First-principles data

We ran PET-OMAD-S (machine-learned potential) on KBaHgAs (F-43m) and found that its lowest ω<sub>opt</sub>(Γ) (< 0 if imaginary) is 48.31 cm^-1. When Cd<sub>2</sub>HgS<sub>2</sub>Te (P3m1) is calculated with PET-OMAD-S (machine-learned potential), the V/N is 27.8 Å3/atom. We ran PBEsol on FrInO<sub>2</sub> (I-42d) (uniaxially strained by +1% along [100]) and found that its lowest ω<sub>opt</sub>(Γ) (< 0 if imaginary) is 57.51 cm^-1, its orientationally averaged electronic relative permittivity ε<sub>r</sub>,∞ is 4.227 and its mean long-wavelength refractive index is 2.056. When HfPt3S8 (P-3m1) (-1.5% biaxial strain in the (0001) plane) is calculated with optB88-vdW, the V/N is 19.8 Å3/atom. We ran r2SCAN+SOC on MoWAl (Cmcm) and found that its V/N is 15.4 Å3/atom. We ran r2SCAN on PbGe2Si5 (P3m1) and found that its mass per unit volume is 4.484 g/cc, its mean nearest-neighbour (NN) spacing is 2.415 Å, its a-axis length is 3.972 Å, its lattice parameter c is 13.36 Å and its average distance from the Pb site to its 4 nearest neighbors is 2.635 Å. We ran PBEsol on NbPt<sub>3</sub> (P6<sub>3</sub>/mmc) and found that its E<sub>form</sub> is -0.67 eV per atom. When Ag<sub>2</sub>Al<sub>2</sub>Se<sub>3</sub>Te (C2) (biaxial ε<sub>∥</sub> = -1%, (001) plane) is calculated with PBEsol (remark: doubtful), the orientationally averaged electronic relative permittivity ε<sub>r</sub>,∞ is 7.881 and the mean long-wavelength refractive index is 2.807. We ran HSE06 on zinc telluride (ZnTe) (applied [110]–[001] shear of +1.5%) and found that its calculated energy gap is 2.18 eV. Experimentally, unstrained ZnTe (sphalerite, F-43m) has a band gap of 2.25 eV (at Γ). When MgYAuAg (F-43m) is calculated with mBEEF, the E<sub>form</sub> is -0.68 eV per atom. We ran PBEsol on K<sub>2</sub>TiBr<sub>4</sub>Cl<sub>2</sub> (I4/mmm) and found that its calculated energy gap is 1.36 eV. When TiV<sub>5</sub>C<sub>3</sub> (R3) is calculated with PBEsol, the D(E) averaged from about 0.2 eV below to about 0.2 eV above E<sub>F</sub> is 0.792 states/eV per atom. When Ba<sub>2</sub>Lu<sub>2</sub>O<sub>5</sub> (P4/mmm) (under 12 GPa pressure) is calculated with r2SCAN-L, the calculated lowest direct bandgap is 2.313 eV. When CuGa<sub>2</sub>AsS<sub>2</sub> (I-4m2) (uniaxially strained by -2% along [100]) is calculated with r2SCAN, the ΔE vs. the undeformed cell is 3.081 meV per atom and the applied uniaxial stress (σ > 0 for tension) is -2.444 GPa. We ran evGW0@r2SCAN on SrAs2Se4 (P1) and found that its calculated energy gap is 2.00 eV. We ran LDA on Sr<sub>2</sub>PtO<sub>4</sub> (Cmmm) and found that its directionally averaged hole effective mass (harmonic mean) is 1.411 m₀. We ran PET-OMAD-S (machine-learned potential) on PtBiTe (Pmn2<sub>1</sub>) (+2.4% uniaxial deformation along [001], cell otherwise fixed) and found that its ΔE vs. the undeformed cell is 5.739 meV per atom and its applied uniaxial stress (σ > 0 for tension) is 2.910 GPa. When GaAl<sub>4</sub>Sb<sub>5</sub> (I-4m2) is calculated with WC, the CBM effective mass is 0.10 m₀. We ran r2SCAN on V<sub>2</sub>Al (Cmcm) (biaxial ε<sub>∥</sub> = +1%, (010) plane) and found that its lowest ω<sub>opt</sub>(Γ) (< 0 if imaginary) is 154.6 cm^-1. When Pb<sub>2</sub>SiGe<sub>5</sub> (Cm) is calculated with PBEsol, the speed of sound (longitudinal, polycrystalline) is 3.751 km/s, the transverse sound velocity v<sub>t</sub> of the polycrystalline aggregate is 2.064 km/s and the Debye temperature (elastic) is 229.8 K. When Cs<sub>2</sub>KMoBrF<sub>5</sub> (I4mm) is calculated with r2SCAN, the E<sub>form</sub> is -2.69 eV per atom. When CdZn<sub>2</sub>SSe<sub>2</sub> (Cm) is calculated with PBEsol, the V/N is 23.0 Å3/atom. We ran AM05 on Pb<sub>4</sub>S<sub>3</sub>Se (C2/m) (remark: doubtful: the gap is so narrow that the bands may be inverted) and found that its directionally averaged hole effective mass (harmonic mean) is 0.110 m₀. When Na3LiSr2O4 (Cm) (-1% biaxial strain in the (100) plane) is calculated with r2SCAN, the lowest ω<sub>opt</sub>(Γ) (< 0 if imaginary) is 100.3 cm^-1, the orientationally averaged electronic relative permittivity ε<sub>r</sub>,∞ is 3.111 and the mean long-wavelength refractive index is 1.764.